DFT results

With OFR2, we obtain for Al2C2NNb5 (space group R-3m, no. 166) an electronic density of states near the Fermi level (within about 0.2 eV) of 0.286 states/eV per atom.
Calculations on niobium selenide (Nb5Se4) (space group I4/m, no. 87) ([001], [100] shear strain component = +0.75%) with DFT (r2SCAN) yield an electronic density of states near the Fermi level (within about 0.2 eV) of 0.515 states/eV per atom, a strain energy per atom of 0.253 meV per atom and a τ_shear of 0.565 GPa.